- melt-quenched amorphous InGaZnO4 (quench rate 3 K/ps), Ga atom (bonded to 4 O; 3.84 Å from the defect) at an O vacancy holding one H (charge +1; as H on metal; the missing O was bonded to 1 In, 1 Ga and 2 Zn; nearest metals Zn at 1.8 Å, In at 2.2 Å, Zn at 2.3 Å, Zn at 3.0 Å and Ga at 3.1 Å): r2SCAN (remark: not checked against measurements; a learned potential made the glass; without the cell's charged background, about 0.2 eV higher per unit of positive charge; with the core hole its sign may differ) initial-state gallium 1s core-electron binding energy minus its mean value in the film without defects -0.43 eV, initial-state ΔBE(Ga 1s) vs. the same atom without the defect -0.10 eV
- β-Si3N4, P substitutional on N (P_N), charge +1, spin 1/2, on the N site with 3 Si at a mean 1.73 Å, about C3h symmetry, nucleus: N with 3 Si at 1.73 Å, 5.77 Å from the atom with the most spin, mean of 2 alike: r2SCAN on HSE06 geometries (remark: this charge is never the stable one; in a test radical the isotropic part was over 25% off the all-electron value) isotropic hyperfine parameter A_iso of ¹⁴N 0.74 MHz, dipolar hyperfine coupling T of ¹⁴N (A∥ = A_iso + 2T) 0.40 MHz